Calculated properties

1. In2CoAu3Sn3 (space group P3m1), on the lattice of In2AgAu3Sn3: DFT-HSE06 (remark: doubtful) near-EF spin polarization -10.95 %
2. GdTe2 (space group P4/nmm), +2% uniaxial strain along [001]: DFT-PBEsol near-EF spin polarization -80.89 %, largest on-site spin moment 6.720 μ_B, elastic strain energy 3.277 meV atom⁻¹, applied uniaxial stress (σ > 0 for tension) 1.780 GPa